Calculated properties

With DFT (PBEsol), we obtain for ZnSnS2 in No. 156 a lowest q = 0 optical phonon frequency ν_opt (minus sign if imaginary) of 56.02 1/cm.
With r2SCAN meta-GGA, we obtain for Sr2Lu2Cu2Se3S3 in Cm (-1.5% uniaxial strain along [010]) a lowest q = 0 optical phonon frequency ν_opt (minus sign if imaginary) of 52.46 1/cm, an average electronic part of the relative permittivity of 6.413 and an isotropically averaged refractive index n(λ → ∞) of 2.532.
With PET-MAD-S 1.6 (machine-learned potential), we obtain for Ca2HfZrSbP3 in Pm (+1% biaxial strain in the (001) plane, other dimensions held) a lowest q = 0 optical phonon frequency ν_opt (minus sign if imaginary) of 68.15 1/cm.
With r2SCAN meta-GGA, we obtain for InLuF4 in No. 15 a lowest q = 0 optical phonon frequency ν_opt (minus sign if imaginary) of 35.81 1/cm.
With r2SCAN meta-GGA, we obtain for NiHf6Ge2 in No. 189 (+1% [0001] uniaxial strain, lateral dimensions fixed) a lowest q = 0 optical phonon frequency ν_opt (minus sign if imaginary) of 96.50 1/cm.
With DFT (PBEsol), we obtain for PtZrSi in No. 216 a lowest q = 0 optical phonon frequency ν_opt (minus sign if imaginary) of 213.0 1/cm.
With DFT (PBEsol), we obtain for SnCu2Ag in No. 38 a lowest q = 0 optical phonon frequency ν_opt (minus sign if imaginary) of 50.17 1/cm.
Calculations on Ba2CdF6 in P-3m1 with DFT (PBEsol) yield a lowest q = 0 optical phonon frequency ν_opt (minus sign if imaginary) of -127.0 1/cm, an average electronic part of the relative permittivity of 2.749, an isotropically averaged refractive index n(λ → ∞) of 1.658 and a refractive index difference ne − no of 0.010.
Calculations on Be3MgS3Se in P3m1 with SevenNet-0+D3(BJ) (machine-learned potential) yield a lowest q = 0 optical phonon frequency ν_opt (minus sign if imaginary) of 71.83 1/cm.
Calculations on WSnCu6Se4S4 in No. 44 (+0.8% (010) biaxial strain) with HSE06 hybrid DFT yield a lowest q = 0 optical phonon frequency ν_opt (minus sign if imaginary) of 50.16 1/cm.
With SevenNet-0 (machine-learned potential), we obtain for Ba2ScFeO6 in Fm-3m (remark: not the ground state) a lowest q = 0 optical phonon frequency ν_opt (minus sign if imaginary) of -141.6 1/cm.
With HSE06 hybrid DFT, we obtain for PtLa2CaN in No. 123 a lowest q = 0 optical phonon frequency ν_opt (minus sign if imaginary) of -46.28 1/cm.
Calculations on Al2NP in Pmc21 (-3% biaxial strain in the (010) plane) with DFT (PBEsol) yield a lowest q = 0 optical phonon frequency ν_opt (minus sign if imaginary) of 125.5 1/cm, an average κL at room temperature of 50.34 W/m-K and an average lattice thermal conductivity of the isotopically pure crystal at room temperature of 50.35 W/m-K.
With DFT (PBEsol), we obtain for ordered Hf0.5Zr1.5Cu in No. 99 a lowest q = 0 optical phonon frequency ν_opt (minus sign if imaginary) of 71.94 1/cm, an ab-plane electron-phonon resistivity at room temperature of 28.05 μΩ-cm, a phonon-limited resistivity along the c axis at room temperature of 37.24 μΩ-cm, an e-ph coupling constant of 0.402 and an electronic mean free path at room temperature of 6.079 nm.
Calculations on AuAgCs2Te2 in No. 187 ([0001] axis strained uniaxially by -1%) with PET-OMat-S+D3(BJ) (machine-learned potential) yield a lowest q = 0 optical phonon frequency ν_opt (minus sign if imaginary) of 32.80 1/cm.
Calculations on CaNi2PdZn2 in P-3m1 with DFT (PBEsol) yield a lowest q = 0 optical phonon frequency ν_opt (minus sign if imaginary) of 90.27 1/cm.